DFT results

Within ωB97M-V//r²SCAN+rVV10 with a CCSD(T) cluster correction, the reaction O-H* + Si2H6 → O-SiH3* + SiH4 on methylated a-SiO2 slab modeling SiOCH, bearing 2.8 Si-CH3 groups and 1.4 OH groups per nm² (1.45 nm² cell) (remark: not checked against measurements; one patch of a glass that a learned potential made; the slab may have a lower form) is found to have a reaction energy (from the separated reactants to the adsorbed products) of -1.36 eV, a reaction energy (from the separated reactants to the separated products) of -1.23 eV and a desorption energy of the gaseous product of 0.13 eV.
the dissociation of adsorbed Ir(CH2CHCH2) into adsorbed Ir(CH2CHCH) and H on Ir(211) was studied in optB88-vdW//rev-vdW-DF2 (remark: this method puts whole depositions too far uphill), where its reaction energy (each species adsorbed separately) equals -0.26 eV.
The reaction O-H* + Hf(OtBu)4 → O-Hf(OtBu)3* + tBuOH (Hf(OtBu)4 = tetrakis(tert-butoxo)hafnium) at a full inhibitor layer of aniline (bound by aniline + OH* → C6H6N* + H2O; 4.2 per nm²) on OH-terminated amorphous HfO2 (6.7 OH nm⁻²) (1.19 nm² cell) was studied in r²SCAN+rVV10 (remark: not checked against measurements; a surface atom is drawn up, over an unknown barrier; one patch of a glass that a learned potential made; the separated products may be too high), where its reaction energy (from the separated reactants to the separated products) equals 0.98 eV.
the reaction SiCl4* → SiCl3* + Cl* on Rh(111) was studied in rev-vdW-DF2 (remark: not checked against measurements), where its reaction energy (each species adsorbed separately) equals -1.85 eV.
The reaction O-H* + MoCp2H2 → O-MoH(C5H5)2* + H2 (MoCp2H2 = bis(cyclopentadienyl)dihydridomolybdenum) on Cu2O(100) slab with 5.6 bridge-bonded OH per nm² (native Cu oxide model) (1.43 nm² cell) was studied in HSE06-D3(BJ)//r²SCAN+rVV10 (remark: not checked against measurements), where its reaction energy (from the separated reactants to the separated products) equals -0.13 eV.
Within rev-vdW-DF2//r²SCAN+rVV10, the etch step *MoOF3 + *F → MoOF4(g) (the Mo is an adatom, and takes F from the terrace) on Mo(110) bearing 0.9 terrace F per nm² (1.12 nm² cell) (remark: not checked against measurements; other bonds change too) is found to have a reaction energy (to the separated products) of 4.09 eV, a reaction energy (to the adsorbed products, before desorption) of -0.12 eV, a desorption energy of the gaseous product of 4.22 eV and a desorption energy of the gaseous product (from its lowest adsorbed form found) of 3.61 eV.
The reaction Ru(dmbd)(CO)3 → C9H9O3Ru* + H* (by C-H scission, on the surface's metal atoms; Ru(dmbd)(CO)3 = tricarbonyl(2,3-dimethylbutadiene)ruthenium) on 0.25 ML O(hcp)/Ru(0001) in the (2×2) phase (1.01 nm² cell) was studied in rev-vdW-DF2//r²SCAN+rVV10 (remark: not checked against measurements), where its reaction energy (from the separated reactants to the adsorbed products) equals -1.80 eV.
Within rev-vdW-DF2, Mo(NH2)Cl2* + H* → Mo(NH2)Cl* + HCl* on the Mo/N-terminated β-Mo2N(001) surface (remark: this method puts whole depositions too far uphill; the program warned about an electronic state) is found to have a reaction energy (each species adsorbed separately) of 1.78 eV.